{"compound": "thallium(III) selenide", "space_group": "C2/c", "method": "r²SCAN+rVV10", "me* [m_e]": 0.22}
{"compound": "cesium rubidium yttrium chloride (CsRb2YCl6)", "space_group": "P2_1/c", "method": "r²SCAN+rVV10", "me* [m_e]": 3.60}
{"compound": "calcium vanadium molybdenum oxide (CaVMoO6)", "space_group": "Cc", "method": "r²SCAN+U", "me* [m_e]": 9.40}
{"compound": "C12H6Cl2N4O5", "space_group": "P-1", "method": "r²SCAN+rVV10", "me* [m_e]": 6.70}